Relaxed structures from a DFT study of interstitial O near the interface of monoclinic ZrO2(001) on amorphous SiO2

They can include metastable forms and reference structures, such as a clean host or a free molecule. Learned potentials proposed many of the starting structures, and made any amorphous part.

A periodic cell (O357Si78Zr100, charge -2), relaxed in HSE06:
535
Lattice="11.6852 11.6515 0 -11.4247 11.6515 0 0 0 26.6745" pbc="T T T"
O 3.454 11.367 0.01
O 0.571 4.112 0.084
O 2.896 8.687 0.108
O -3.531 8.867 0.097
O 8.051 8.896 0.129
O -8.039 11.419 0.114
O -0.938 1.835 0.152
O 1.177 6.801 0.21
O -0.477 13.309 0.212
O 3.056 20.332 0.164
O 0.69 15.816 0.255
O 6.543 15.82 0.27
O 1.348 18.464 0.251
O -5.15 15.839 0.371
O -1.759 5.379 0.519
O -8.588 13.956 0.549
O 0.753 21.054 0.525
O 0.615 9.377 0.557
O -1.701 17.035 0.624
Zr -5.675 11.533 0.681
Zr 5.677 11.471 0.726
O 7.58 11.949 0.707
O -3.797 11.95 0.682
O 5.487 7.096 0.806
Zr 3.571 6.843 1.018
O -6.137 7.055 1.019
Zr -1.451 9.093 0.994
Zr -1.31 20.729 1.011
Zr 3.597 18.442 1.151
Zr 0.823 2.244 1.278
Zr -3.596 4.543 1.29
Zr -3.548 16.172 1.315
Zr 9.295 12.444 1.444
Zr -2.058 12.494 1.425
Zr -6.602 14.88 1.437
Zr 5.12 14.927 1.384
Zr 1.295 13.964 1.489
Zr 0.169 5.643 1.614
Zr -9.069 10.194 1.593
Zr 2.457 10.207 1.571
Zr 6.899 8.034 1.708
Zr -4.679 8.075 1.695
Zr 0.303 17.312 1.707
O 3.713 4.936 1.811
O -10.18 11.975 1.82
O -2.946 14.372 1.839
O 5.975 9.796 1.913
O -5.609 9.857 1.908
O 1.388 11.933 1.861
O 8.575 14.374 1.859
O 3.906 16.473 1.867
O -0.804 7.42 2.033
O -0.653 19.107 2.082
O -1.291 10.808 2.423
O 10.204 10.794 2.43
O -5.87 13.13 2.392
O 5.69 13.262 2.441
O -3.708 6.265 2.465
O -3.617 17.874 2.527
O 0.939 3.825 2.576
O -8.185 8.491 2.642
O 3.341 8.47 2.592
O 3.14 14.124 2.566
O -2.823 8.775 2.733
O 4.013 11.116 2.688
O 1.051 15.607 2.748
O -0.601 1.755 2.784
O 1.773 6.332 2.818
O 8.713 8.735 2.754
O -7.64 11.076 2.846
O -0.415 13.438 2.84
O 6.568 15.757 2.816
O 2.006 18.01 2.781
O -5.017 15.684 2.888
O -1.145 5.162 3.227
O 1.316 9.829 3.338
O 8.346 12.238 3.338
O -3.13 12.254 3.326
O -7.833 14.532 3.265
O -1.032 16.846 3.308
O 1.415 21.468 3.297
O 5.94 7.652 3.528
O -5.466 7.762 3.606
Zr 2.676 4.656 3.739
Zr -1.973 7.052 3.733
Zr -11.179 11.649 3.694
Zr 0.376 11.659 3.721
Zr -4.163 13.961 3.745
Zr -6.63 9.471 3.799
Zr 4.899 9.464 3.753
Zr 7.318 13.986 3.757
Zr 2.971 16.068 3.759
Zr -1.829 18.702 3.775
Zr -2.786 10.423 4.113
Zr 8.746 10.405 4.128
Zr -7.396 12.733 4.064
Zr 4.065 12.852 4.059
Zr -0.601 3.392 4.183
Zr -5.193 5.796 4.182
Zr 1.805 8.01 4.155
Zr -0.434 15.052 4.237
Zr -5.033 17.405 4.22
Zr 1.972 19.631 4.16
O 4.482 17.405 4.396
O -2.594 3.063 4.544
O 4.388 5.419 4.526
O 6.735 10.107 4.494
O -4.806 10.206 4.489
O -9.449 12.448 4.456
O 2.08 12.468 4.488
O -0.222 7.606 4.598
O -2.469 14.739 4.571
O 4.363 14.858 4.574
O -0.064 19.269 4.615
O 1.32 3.67 5.135
O -3.266 6.011 5.136
O -0.918 10.634 5.09
O 10.636 10.662 5.072
O 6.068 12.919 5.058
O -5.5 13.018 5.073
O 3.669 8.314 5.181
O -7.867 8.378 5.21
O 1.489 15.246 5.23
O -3.141 17.66 5.181
O 4.406 10.781 5.33
O -0.284 1.483 5.382
O 2.112 6.107 5.439
O -2.503 8.463 5.405
O -7.092 10.837 5.406
O -0.187 13.116 5.42
O 6.842 15.471 5.386
O -2.354 20.109 5.426
O -4.73 15.478 5.455
O 2.217 17.774 5.47
O -7.789 13.74 5.943
O -0.962 4.447 5.977
O 1.38 8.99 5.969
O -3.183 11.429 5.967
O 8.357 11.394 5.966
O -0.818 16.096 6.028
O 1.528 20.712 5.957
O -5.53 6.623 6.117
O 6.011 6.668 6.097
Zr 1.617 1.762 6.325
Zr -5.187 11.078 6.346
Zr 6.309 11.102 6.299
O 3.741 13.266 6.269
Zr -3.007 4.104 6.366
Zr 3.971 6.421 6.414
Zr -0.607 8.687 6.382
Zr 1.728 13.367 6.409
Zr -2.854 15.758 6.409
Zr 4.094 18.108 6.383
Zr -0.446 20.338 6.389
Zr 5.352 14.462 6.585
Zr 10.108 12.082 6.727
Zr 0.781 5.112 6.809
Zr -3.782 7.42 6.807
Zr 3.129 9.738 6.755
Zr -8.41 9.762 6.782
Zr -1.434 12.077 6.757
Zr -6.055 14.448 6.75
Zr 0.95 16.76 6.835
Zr -3.658 19.087 6.833
O -4.767 9.215 7.133
O 6.781 9.215 7.142
O 1.993 11.416 7.05
O -9.377 11.559 7.091
O 4.452 16.241 7.105
O 4.419 4.588 7.195
O -2.36 13.925 7.204
O 9.194 13.925 7.161
O -0.14 6.912 7.279
O -0.001 18.568 7.293
O -0.621 10.362 7.699
O -5.171 12.743 7.702
O 6.377 12.755 7.66
O -0.461 22.038 7.672
O 1.658 3.405 7.751
O -2.91 5.738 7.789
O 4.032 8.039 7.797
O -7.523 8.058 7.805
O 1.794 15.044 7.81
O -2.788 17.382 7.832
O 4.822 10.627 7.936
O 0.122 1.305 7.995
O -6.701 10.622 7.986
O 0.244 12.951 8.038
O 7.234 15.35 7.994
O 2.483 5.968 8.077
O -2.111 8.26 8.086
O -4.323 15.32 8.055
O 2.605 17.643 8.098
O -1.972 19.919 8.092
O 9.017 11.76 8.547
O 2.152 21.049 8.547
O 2.037 9.369 8.565
O -2.547 11.748 8.577
O -7.118 14.118 8.583
O 4.52 14.21 8.601
O -0.324 4.75 8.653
O -4.826 7.12 8.725
O 6.71 7.109 8.735
O -0.184 16.408 8.692
Zr -10.454 11.221 8.922
Zr 1.096 11.179 8.934
Zr 8.068 13.57 8.887
Zr 3.346 4.252 9.014
Zr -5.831 8.895 8.982
Zr 5.713 8.906 8.957
Zr -3.437 13.56 8.96
Zr 3.483 15.919 9.017
Zr -1.241 6.573 9.11
Zr -1.101 18.231 9.124
Zr 4.861 12.321 9.241
Zr -6.684 12.275 9.322
Zr 0.143 2.931 9.404
Zr -4.395 5.261 9.421
Zr -2.106 9.931 9.391
Zr 9.446 9.953 9.367
Zr 0.293 14.589 9.438
Zr 2.508 7.619 9.482
Zr -4.266 16.925 9.477
Zr 2.642 19.29 9.48
O 2.847 11.978 9.634
O -8.692 11.912 9.715
O -4.096 9.616 9.786
O 7.459 9.615 9.764
O -1.854 2.462 9.909
O -6.281 16.593 9.916
O 5.276 16.655 9.878
O 0.53 7.164 9.965
O -1.707 14.11 9.955
O 0.669 18.839 9.971
O -0.103 21.886 10.23
O 2.013 3.213 10.348
O -0.234 10.21 10.254
O -4.796 12.521 10.302
O 6.749 12.514 10.257
O -2.55 5.418 10.416
O -7.116 7.83 10.428
O 4.433 7.811 10.429
O 2.16 14.879 10.375
O 5.183 10.31 10.531
O 7.507 14.98 10.534
O -2.414 17.089 10.471
O 0.473 0.999 10.603
O -6.357 10.319 10.567
O 0.606 12.64 10.63
O -4.023 14.981 10.59
O 2.859 5.634 10.676
O 2.993 17.303 10.684
O -1.783 7.955 10.805
O -1.643 19.614 10.808
O -7.076 13.3 11.114
O 4.477 13.281 11.082
O 2.111 8.912 11.152
O 9.027 11.046 11.176
O -2.519 11.051 11.198
O 2.247 20.591 11.151
O -0.233 3.92 11.288
O -0.089 15.57 11.323
Zr -2.288 3.669 11.597
O -4.801 6.207 11.603
Zr 7.109 10.545 11.627
Zr -9.09 12.874 11.572
Zr 2.477 12.883 11.555
O -4.68 17.85 11.592
Zr 4.744 5.981 11.668
Zr -4.433 10.551 11.663
Zr -2.14 15.324 11.652
Zr 4.89 17.647 11.658
Zr 0.103 8.319 11.759
Zr -5.252 13.885 11.832
Zr 6.295 13.874 11.783
Zr 0.242 19.981 11.76
Zr 3.869 9.54 11.906
Zr -7.691 9.561 11.927
Zr -0.721 11.629 11.902
Zr 10.822 11.635 11.87
Zr 1.556 4.63 12.06
Zr 1.706 16.291 12.077
O 3.018 11.226 12.323
O 7.586 8.843 12.419
O -8.508 11.251 12.389
Zr -2.948 18.763 12.443
Zr -3.09 7.109 12.465
O -3.955 8.853 12.453
O 5.16 15.534 12.498
O 1.46 6.93 12.607
O -6.39 15.533 12.551
O 1.605 18.602 12.612
O -0.346 21.579 12.738
O -0.472 9.911 12.752
O 2.561 2.92 12.902
O 7.359 12.343 12.902
O -4.189 12.35 12.939
O -1.737 13.297 12.902
O 9.813 13.297 12.863
O 2.701 14.571 12.913
O -7.54 7.805 13.043
O 4 7.792 13.045
O 7.793 14.745 13.046
O -2.137 4.981 13.12
O -6.065 10.617 13.138
O 5.474 10.617 13.113
O -3.754 14.751 13.099
O -10.759 12.277 13.22
O 0.802 12.276 13.25
O -1.986 16.631 13.169
O 3.3 5.456 13.31
O -0.996 7.116 13.266
O 3.449 17.119 13.308
O -0.856 18.777 13.255
Si 2.719 6.944 13.615
O 4.928 13.271 13.628
Si -7.405 14.776 13.588
Si 4.172 14.786 13.567
Si 2.868 18.606 13.614
O 0.464 4.823 13.675
O -6.641 13.265 13.661
Si -3.143 13.375 13.707
Si 8.405 13.374 13.662
O 0.618 16.5 13.696
Si -0.898 5.609 13.97
Si -0.743 17.286 13.993
Si 5.171 11.725 14.25
O 1.581 9.879 14.323
Si -6.388 11.717 14.275
O 1.716 21.531 14.305
O -3.273 18.666 14.441
O -3.415 6.995 14.461
Si -10.752 11.336 14.518
Si 0.803 11.335 14.545
O 2.293 7.455 15.098
O -0.699 11.053 15.137
O 10.861 11.053 15.127
O -7.637 11.165 15.102
O 3.905 11.207 15.07
O -7.49 15.225 15.095
O 4.139 15.258 15.068
O 2.446 19.115 15.098
O -3.24 13.349 15.335
O 8.318 13.353 15.288
O -5.3 11.903 15.445
O 6.259 11.902 15.42
O -1.08 5.356 15.568
Si 1.64 8.855 15.589
O -0.898 17.072 15.6
Si 1.762 20.505 15.572
O -2.473 9.126 15.685
O 9.065 9.142 15.705
O -9.943 12.001 15.779
O 1.605 11.984 15.819
Si -3.221 7.686 15.887
Si -3.11 19.349 15.873
O 0.227 20.352 16.034
O 0.117 8.731 16.103
Si -1.097 9.823 16.121
Si -0.961 21.469 16.105
Si -8.652 11.189 16.335
Si 2.923 11.188 16.333
Si -4.545 13.037 16.291
Si 7.03 13.03 16.263
O 6.861 7.896 16.534
O -5.445 14.383 16.526
O 6.134 14.371 16.533
Si 4.75 15.236 16.546
O -4.656 7.881 16.585
Si -6.836 15.235 16.554
O -9.057 9.649 16.699
O 2.554 9.637 16.688
O 4.744 5.146 16.915
O 4.906 16.79 16.941
Si -1.186 5.815 17.107
O -2.392 6.883 17.056
Si -1.068 17.515 17.14
O -2.317 18.532 17.057
O -7.946 14.582 17.521
O 3.612 14.573 17.472
O 0.209 6.491 17.57
O -1.244 10.407 17.603
O 10.388 10.383 17.6
O -8.031 11.935 17.613
O 3.556 11.929 17.608
O -6.912 7.725 17.721
O 4.641 7.72 17.74
O -4.224 12.401 17.743
O 7.393 12.378 17.697
O 0.274 18.259 17.653
Si -5.411 8.344 17.915
Si 6.141 8.351 17.887
O -5.187 9.936 18.004
O 6.362 9.943 17.979
Si 4.338 17.84 18.041
Si 4.229 6.176 18.056
O 2.749 17.742 18.22
O -1.437 4.657 18.256
O 2.653 6.061 18.314
O -1.286 16.337 18.277
Si -8.366 13.31 18.404
Si 3.212 13.313 18.383
O 1.644 13.317 18.738
O 1.49 1.669 18.755
Si -4.489 11.169 18.788
Si 7.101 11.161 18.75
Si 1.177 6.398 18.853
Si 1.317 18.091 18.865
Si -1.435 10.713 19.16
Si 10.153 10.68 19.153
O -4.906 7.732 19.342
O 6.699 7.742 19.295
O 5.03 5.704 19.373
O -3.037 10.825 19.439
O 8.546 10.774 19.399
O 5.059 17.388 19.41
O 10.924 12.045 19.527
O -0.635 12.07 19.504
Si -0.781 4.383 19.745
O 1.193 7.783 19.658
O -7.443 13.373 19.71
O 4.155 13.401 19.675
O 1.416 19.449 19.717
O 0.595 5.237 19.818
Si -0.61 16.051 19.758
O 0.769 16.905 19.817
Si 0.379 1.462 19.917
O -5.567 11.507 19.942
O 6.049 11.545 19.907
Si 0.528 13.114 19.899
O -0.77 9.526 20.04
O -0.594 21.156 20.045
O -0.413 2.851 20.06
O -0.241 14.516 20.055
Si -5.429 6.464 20.2
Si 6.195 6.479 20.167
O -4.201 5.45 20.397
O 1.804 10.174 20.446
O -3.984 17.152 20.411
O -9.724 10.202 20.533
Si 0.678 9.001 20.559
Si 0.852 20.661 20.598
Si -6.596 12.464 20.731
Si 4.981 12.463 20.691
O -1.773 4.819 20.947
O -1.578 16.492 20.98
O 1.331 12.601 21.229
O -10.245 12.637 21.264
O 3.835 11.604 21.481
O -5.609 13.435 21.547
Si -3.226 4.999 21.604
O -6.063 6.842 21.649
O 5.528 6.877 21.596
Si 2.238 11.277 21.569
O -7.739 11.661 21.596
O 5.924 13.412 21.578
Si -3.035 16.676 21.628
Si -9.34 11.327 21.652
O 0.542 8.564 22.115
O -6.139 15.917 22.104
O 5.357 15.882 22.146
O 7.872 15.244 22.218
O -3.638 15.256 22.199
O 0.699 20.228 22.153
Si -5.146 14.684 22.44
Si 6.368 14.66 22.482
Si 5.11 5.765 22.699
O -3.213 6.197 22.718
Si 5.209 17.379 22.756
O -3.046 17.85 22.768
O 1.84 10.611 22.999
O -9.803 10.699 23.093
O 3.619 5.881 23.245
O 3.743 17.541 23.348
Si 0.784 9.44 23.464
Si 0.918 21.077 23.515
O -5.445 5.849 23.993
O -0.628 10.023 23.957
O -5.331 14.122 23.953
O 6.202 14.099 23.996
O -5.326 17.568 23.966
Si -4.056 6.641 24.05
Si -3.913 18.313 24.082
O -0.513 21.562 24.065
O -4.356 8.206 24.3
O 7.248 8.235 24.331
O 1.772 4.651 24.445
O 10.385 12.349 24.441
O -0.205 2.997 24.521
O -3.145 10.428 24.518
O -1.321 12.433 24.511
O 3.779 12.899 24.509
O 8.396 10.487 24.577
O 1.849 16.439 24.574
Si 3.269 5.181 24.674
O 1.326 8.514 24.672
O -7.845 13.104 24.691
O 0.14 14.542 24.654
O 1.528 20.159 24.693
O -0.673 5.542 24.822
Si 3.386 16.815 24.767
Si -1.648 10.884 24.857
Si 9.92 10.859 24.901
O -0.632 17.036 24.93
Si 4.908 13.996 24.96
Si -6.561 14.093 24.984
O 4.256 15.462 24.995
O -7.198 15.565 25.018
Si 0.381 4.372 25.153
O 1.249 12.142 25.212
Si -0.336 1.619 25.314
O -3.235 6.096 25.331
Si -4.157 9.458 25.336
Si -0.083 13.099 25.312
Si 0.524 15.966 25.305
Si 7.393 9.483 25.383
O -3.152 17.734 25.386
Si 2.762 12.5 25.733
O 3.469 6.203 25.849
Si -1.704 6.284 25.82
O -5.454 10.3 25.769
O 6.06 10.271 25.818
O -10.252 12.74 25.759
Si -1.614 17.874 25.895
O 3.694 17.756 25.99
O -1.277 7.798 26.057
Si -8.614 12.75 26.083
O -1.149 19.388 26.103
Si 1.389 8.294 26.273
Si 1.556 19.944 26.298
O -6.112 13.51 26.441
O -1.493 10.796 26.472
O 10.044 10.85 26.517
O 5.299 13.496 26.471
O 2.515 13.841 26.602
